crystal  symmetry  case  theory  remark  result
(110) surface of molybdenum with a 2×1 superstructure of oxygen in threefold hollows at half-monolayer coverage  -  O atom (bonded to C, and to 2 Mo of the surface) of intact adsorbed MeCHO, θ = 0.89 nm⁻²  RPBE ΔSCF on r2SCAN+rVV10 geometries  not checked against measurements  core-level O 1s binding-energy shift (relative to O bonded to C in gaseous MeCHO, after adding the adsorbate-free surface's work function) -2.34 eV
gas-phase dissociation Ir(allyl)(CO)2⁺ → Ir(CO)2 + allyl⁺  -  -  ωB97M-V//ωB97X-D3(BJ)  not checked against measurements  dissociation energy (T = 0 K) 3.53 eV
monoclinic (P21/c) Hf0.5Zr0.5O2 with Al on 6.25% of the cation sites, Sc on 6.25% of the cation sites and compensating vacancies on 3.12% of the O sites  -  stress-free, one quasi-random Hf14Zr14Al2Sc2O62 cell  DFT (PBEsol)  not checked against measurements; a more distorted form of the stress-free polar phase is lower  energy relative to the polar orthorhombic Pca2_1 phase -53.4 meV per formula unit
removal of one oxygen atom from an isolated MoO2I2 molecule to leave MoOI2  -  -  B2GP-PLYP-D3(BJ)//ωB97X-D3(BJ)  not checked against measurements  0 K bond dissociation energy 6.42 eV
Pd  #225  N(i), preferred site, N chemical potential from N2(g)  RPBE on rescaled r2SCAN geometries  the same calculation in r2SCAN missed its lab check on heats of solution; run without spin, though r2SCAN would give the crystal moments  E_sol (no ZPE) 1.66 eV; E_sol incl. r2SCAN ZPE 1.69 eV
gas-phase EI fragmentation pathway RuOCl3 + e⁻ → RuCl3 + O⁺ + 2e⁻  -  -  CCSD(T)//ωB97X-D3(BJ)  not checked against measurements; some of this molecule's thresholds have a large triples correction  0 K thermochemical threshold energy 17.75 eV
tetragonal (P42/nmc) ZrO2 with Al on 12.5% of the cation sites and W on 6.25% of the cation sites  -  stress-free, one quasi-random Zr26Al4W2O64 cell  r2SCAN+rVV10  not checked against measurements; the tetragonal cell is distorted, and is tetragonal only on average  average ion-clamped dielectric constant ε∞ 4.94
amorphous In-Ga-Zn oxide (In:Ga:Zn = 4:2:3)  -  O atom (bonded to 3 In and 1 Zn; 3.62 Å from the defect) at an O vacancy (charge +2; the missing O was bonded to 3 In and 1 Ga; nearest metals In at 2.0 Å, In at 2.4 Å, In at 2.7 Å, Ga at 2.9 Å and In at 3.2 Å)  HSE06 on r2SCAN geometries  such values missed their lab check; a learned potential made the glass  C_Q(¹⁷O) -1.93 MHz
gas-phase ion-pair formation e⁻ + SeCl(NHMe) → Se(NHMe)⁺ + Cl⁻ + e⁻  -  -  B2GP-PLYP-D3(BJ)//ωB97X-D3(BJ)  not checked against measurements  0 K thermochemical threshold energy 7.00 eV
Si–Ge bond cleavage in Si(SiH3)2(OH)-GeH3 (a cluster model of SiGe) by F⁻ in aqueous solution  -  associative pathway, 3 additional explicit waters, etchant concentration 1 mol/L  ωB97M-V/C-PCM//B3LYP-D4  this method missed its lab check  Gibbs free energy of association of the separated reactants into the reactant complex at 25 °C 17.9 kJ/mol; ΔG of TS1 for Si-F bond formation at 25 °C with respect to the separate reactants 37.7 kJ/mol; ΔG for forming the first intermediate, an adduct, from the separate reactants at 25 °C 18.2 kJ/mol; Gibbs free energy change at 25 °C from the separated reactants to the second intermediate, with the bond broken and a new group bonded to the central atom 17.5 kJ/mol; free energy of the third activated complex (H transfer) relative to the sum of the individual reactant free energies at 25 °C 35.2 kJ/mol; ΔG(separated reactants → product complex) at 25 °C -40.7 kJ/mol
Pca2_1 Hf0.5Zr0.5O2:Y with 6.25% Y on the cation sublattice and 1.56% compensating plus 3.12% uncompensated V_O on the O sublattice  -  zero external stress, random alloy modelled by one Hf15Zr15Y2O61 SQS  HSE06 hybrid DFT  not checked against measurements  a-axis lattice constant 5.265 Å; unit-cell dimension along the b axis 5.059 Å; lattice parameter c 5.087 Å
B1 MgO  -  Sb(Mg), defects of charge +3 at 1 × 10²⁰ cm⁻³, no scattering by free electrons or holes  HSE06 (partly with r2SCAN force constants) + T-matrix and Boltzmann transport  the same calculation in r2SCAN missed its lab check on dopants that give free carriers  κ_lat at 300 K with the defects modeled as pure mass disorder 44.2 W/m·K
NiSi  #62  randomly placed interstitial O atoms, N_defects/N_sites = 12.0/100  DFT (PBEsol)  a cell changed shape, which a film might not allow; not fully relaxed  Fermi-level DOS per atom 0.34 states/(eV atom)
N dangling bond (backed by three Ga) with added F near the interface of Al2O3 on GaN(0001)  -  1.3 Å into the GaN from its (000-1) nitrogen-face interface with Al2O3 (interface 2)  r2SCAN meta-GGA  one site in one model; shallow levels aren't counted; a lower structure may be missing; the passivant doesn't stay bonded at the defect; the defect moves or rebonds away from this site  thermodynamically stable charge state for EF at the GaN valence band maximum 0.00 e; thermodynamically stable charge state at EF = E_CBM in GaN -2 e
gaseous AlMe(NHtBu)  -  name: (tert-butylamido)(methyl)aluminium  ωB97M-V//ωB97X-D3(BJ)  -  ΔE_relax (cation, neutral geometry → cation geometry) -1.20 eV; energy change on structural relaxation of the anion after vertical electron attachment -0.31 eV
diamond cubic Si  Fd-3m  interstitial N next to interstitial O, charge -1, Cs symmetry, local vibrational mode: the 4th highest of 5  r2SCAN meta-GGA  -  kinetic energy distribution (KED) fraction for one silicon atom 1.64 Å from the defect's oxygen 0.40; kinetic energy distribution (KED) fraction for one silicon atom 1.65 Å from the defect's oxygen 0.38; KE(defect O)/KE(mode) 0.17; kinetic energy distribution (KED) fraction for one silicon atom 1.74 Å from the defect's nitrogen 0.02